* Y2Sc3In3N8 (C2/m), Pb substituting for Y, 1 in 4: GAM (remark: doubtful: it includes the strain energy of another functional's geometry) substitution energy 5.74 eV
* Ca2ZnSn (P4/mmm), neutral Sn vacancy, 32-atom cell, from the pure elements: r2SCAN+D3(BJ)-ATM formation energy 1.83 eV
* ZnMg$_{5}$Ni$_{4}$Sr$_{2}$ (Cmmm, no. 65): r2SCAN-L density of states within about 0.4 eV of the Fermi level 0.558 states/eV per atom
* CaIr4Si2 (P42/mnm), neutral Ir-on-Ca antisite, 28-atom cell, from the pure elements: rev-vdW-DF2 (remark: doubtful: it includes the strain energy of another functional's geometry) formation energy 4.35 eV
* Ru2CoAl3 (P4/nmm), (100) surface, 8.3 Å film: DFT-PBEsol work function 4.81 eV
* BiPdTi$_{6}$ (Pm-3, no. 200), Pb substituting for Bi (Pb$_\text{Bi}$), 1 of 4 replaced: r2SCAN+SOC substitution energy 0.01 eV
* (100) In$_{3}$MgSr surface (I-4m2, no. 119), 4.7 Å thin film: DFT (r2SCAN) mean distance to the nearest neighbour 3.006 Å, distance between the film's outermost nuclei 3.491 Å, shortest distance between two atoms 2.875 Å
* lacunar spinel GaTi$_{4}$S$_{8}$: DFT (r2SCAN) volume 19.1 Å³/atom